r²SCAN+rVV10 with HSE06 band edges gives a bilayer with CaFI on top of SnS a band offset CBM(CaFI) − CBM(SnS) of 1.07 eV.

r²SCAN+rVV10 with HSE06 band edges gives a bilayer with HfNBr on top of GaSe a band offset CBM(HfNBr) − CBM(GaSe) of -0.676 eV.

r²SCAN+rVV10 with HSE06 band edges gives a bilayer with WSeS on top of PtSe2 a band offset CBM(WSeS) − CBM(PtSe2) of 0.111 eV.

r²SCAN+rVV10 with HSE06 band edges predicts that GeS on BiOI has a band offset CBM(GeS) − CBM(BiOI) of 1.67 eV.